Formula & Symmetry & System & Functional & Remark & Result \\
\hline
Rb2AuH5 & No. 107 & on the lattice of Cs2AuH5 & r2SCAN & - & static dielectric constant κ 7.4 \\
HfRu3B & No. 221 & - & PBEsol & without LO-TO splitting & highest optical phonon frequency at Γ 655 cm⁻¹ \\